At the r2SCAN+rVV10 level, the reaction OH(surface) + 1/2 Cl2(g) → Cl(surface) + 1/2 O2(g) + 1/2 H2(g) on α-cristobalite SiO2(101) (4.9 single silanols nm⁻²) following replacement of 1.2 OH nm⁻² by Cl (1.63 nm² supercell) (remark: not checked against measurements) shows a mean reaction energy (from zero up to this coverage) of 1.71 eV.
According to r2SCAN+rVV10, the reaction F(g) → F(surface) on initially bare Si0.5Ge0.5(100), with buckled dimers (p(2×2)), after adsorbing 3.3 F per nm² (1.23 nm² supercell) (remark: this method missed its lab check on metals; one random arrangement of the alloy) has a mean reaction energy (from zero up to this coverage) of -5.54 eV.
At the r2SCAN+rVV10 level, the reaction HI(g) → I(surface) + 1/2 H2(g) on initially clean Al(110) after adsorption of 6.7 I atoms per nm² (0.90 nm² supercell) (remark: this method missed its lab check) shows a mean reaction energy (from zero up to this coverage) of -1.59 eV.
At the RPBE//r2SCAN+rVV10 level, the reaction OH(surface) + HCl(g) → Cl(surface) + H2O(g) on hydroxylated monoclinic HfO2(001) with a bridging OH coverage of 7.6 per nm², in which 3.8 OH per nm² have been replaced by Cl (1.05 nm² supercell) (remark: not checked against measurements) shows a mean reaction energy (from zero up to this coverage) of -0.06 eV and a mean reaction energy (from 1.9 per nm² up to this coverage) of 0.06 eV.
At the RPBE//r2SCAN+rVV10 level, the reaction 1/2 H2(g) → H(surface) on initially bare Ru(0001), after adsorbing 7.9 H per nm² (0.76 nm² cell) (remark: r2SCAN+rVV10 missed its lab check) shows a mean reaction energy (from zero up to this coverage) of -0.43 eV and a mean reaction energy (from 5.3 per nm² up to this coverage) of -0.40 eV.
At the RPBE//r2SCAN+rVV10 level, the reaction H(surface) + HBr(g) → Br(surface) + H2(g) on Si(110):H, one H on each top Si atom, after substituting Br for 0.8 H per nm² (1.25 nm² supercell) (remark: r2SCAN+rVV10 missed its lab check on metals) shows a mean reaction energy (from zero up to this coverage) of -0.57 eV.
At the RPBE//r2SCAN+rVV10 level, the reaction HBr(g) → Br(surface) + 1/2 H2(g) on Br-adsorbed NiAl(110) (θ = 17.3 Br/nm², initially adsorbate-free surface) (0.92 nm² supercell) (remark: r2SCAN+rVV10 missed its lab check; a rebuilt layer, which a real surface needn't reach) shows a mean reaction energy (from zero up to this coverage) of -0.34 eV.
At the RPBE//r2SCAN+rVV10 level, the reaction H(g) → H(surface) on initially bare Cu(110), after adsorbing 2.8 H per nm² (0.72 nm² cell) (remark: r2SCAN+rVV10 missed its lab check) shows a mean reaction energy (from zero up to this coverage) of -2.28 eV.
At the RPBE//r2SCAN+rVV10 level, the reaction H(g) → H(surface) on H-adsorbed InP(110) (θ = 1.4 H/nm², initially adsorbate-free surface) (1.47 nm² supercell) (remark: r2SCAN+rVV10 missed its lab check on metals) shows a mean reaction energy (from zero up to this coverage) of -2.41 eV.
At the rev-vdW-DF2//r2SCAN+rVV10 level, the reaction N(surface) + 3 HF(g) → 3 F(surface) + NH3(g) on initially bare AlN(10-10) after substitution of 2.2 N per nm², each by 3 F (0.93 nm² supercell) (remark: not checked against measurements) shows a mean reaction energy (from zero up to this coverage) of -6.13 eV and a mean reaction energy (from 1.1 per nm² up to this coverage) of -5.73 eV.
At the RPBE//r2SCAN+rVV10 level, the reaction F(g) → F(surface) on initially bare Ge(100), with buckled dimers (p(2×2)), after adsorbing 4.7 F per nm² (1.28 nm² cell) (remark: r2SCAN+rVV10 missed its lab check on metals) shows a mean reaction energy (from zero up to this coverage) of -4.30 eV.
According to rev-vdW-DF2//r2SCAN+rVV10, the reaction 1/2 H2(g) → H(surface) on initially clean Ir(100) after adsorption of 6.8 H atoms per nm² (1.18 nm² supercell) (remark: r2SCAN+rVV10 missed its lab check) has a mean reaction energy (from zero up to this coverage) of -0.65 eV and a mean reaction energy (from 3.4 per nm² up to this coverage) of -0.63 eV.
At the RPA@PBEsol//r2SCAN+rVV10 level, the reaction HBr(g) → HBr(surface, split or whole) on initially clean MgO(100) with 5.7 adsorbed HBr molecules per nm² (1.41 nm² supercell) (remark: not checked against measurements; a rebuilt layer, which a real surface needn't reach) shows a mean reaction energy (from zero up to this coverage) of -1.15 eV.
According to r2SCAN+rVV10, the reaction HCl(g) → Cl(surface) + 1/2 H2(g) on otherwise bare (10-10) surface of β-Si3N4 with 9.1 Cl adatoms per nm² (1.32 nm² supercell) (remark: not checked against measurements; a rebuilt layer, which a real surface needn't reach) has a mean reaction energy (from zero up to this coverage) of -0.76 eV.
According to rev-vdW-DF2//r2SCAN+rVV10, the reaction N(g) → N(surface) on initially bare Mo(100), after adsorbing 1.3 N per nm² (0.79 nm² cell) (remark: r2SCAN+rVV10 missed its lab check; r2SCAN+rVV10's magnetism here may be an artefact) has a mean reaction energy (from zero up to this coverage) of -7.57 eV.
According to RPBE//r2SCAN+rVV10, the reaction HBr(g) → HBr(surface, split or whole) on HBr-covered rutile TiO2(110) (1.7 HBr/nm², initially bare) (1.15 nm² supercell) (remark: not checked against measurements; sensitive to the slab's thickness) has a mean reaction energy (from zero up to this coverage) of -0.68 eV and a mean reaction energy (from 0.9 per nm² up to this coverage) of -0.61 eV.
According to HSE06//r2SCAN+rVV10, the reaction HCl(g) → HCl(surface, split or whole) on initially clean GaN(10-10) with 2.0 adsorbed HCl molecules per nm² (0.99 nm² supercell) (remark: not checked against measurements) has a mean reaction energy (from zero up to this coverage) of -3.13 eV and a mean reaction energy (from 1.0 per nm² up to this coverage) of -3.32 eV.
At the r2SCAN+rVV10 level, the reaction 1/2 S2(g) → S(surface) on initially clean Ni(111) after adsorption of 9.6 S atoms per nm² (0.62 nm² supercell) (remark: this method missed its lab check; a rebuilt layer, which a real surface needn't reach; its electronic state is in doubt) shows a mean reaction energy (from zero up to this coverage) of -2.29 eV and a mean reaction energy (from 6.4 per nm² up to this coverage) of -1.33 eV.
According to RPBE//r2SCAN+rVV10, the reaction Cl(g) → Cl(surface) on Cl-adsorbed GaAs(110) (θ = 8.9 Cl/nm², initially adsorbate-free surface) (1.35 nm² supercell) (remark: r2SCAN+rVV10 missed its lab check on metals; a rebuilt layer, which a real surface needn't reach) has a mean reaction energy (from zero up to this coverage) of -2.72 eV.
At the HSE06//r2SCAN+rVV10 level, the reaction O(surface) + Cl2(g) → 2 Cl(surface) + 1/2 O2(g) on initially bare amorphous Al2O3, after replacing 2.7 O per nm² by 2 Cl each (1.11 nm² cell) (remark: not checked against measurements; a rebuilt layer, which a real surface needn't reach; one patch of a glass that a learned potential made) shows a mean reaction energy (from zero up to this coverage) of -0.68 eV.
At the rev-vdW-DF2//r2SCAN+rVV10 level, the reaction S(g) → S(surface) on S-adsorbed RuAl(110) (θ = 16.0 S/nm², initially adsorbate-free surface) (1.00 nm² supercell) (remark: r2SCAN+rVV10 missed its lab check; a rebuilt layer, which a real surface needn't reach; r2SCAN+rVV10's magnetism here may be an artefact) shows a mean reaction energy (from zero up to this coverage) of -4.46 eV.
According to r2SCAN+rVV10, the reaction O(surface) + 2 HBr(g) → 2 Br(surface) + H2O(g) on initially clean w-ZnO(10-10) after exchanging 4.5 O per nm² for 2 Br each (1.34 nm² supercell) (remark: not checked against measurements; a rebuilt layer, which a real surface needn't reach) has a mean reaction energy (from zero up to this coverage) of -2.54 eV and a mean reaction energy (from 3.0 per nm² up to this coverage) of -2.04 eV.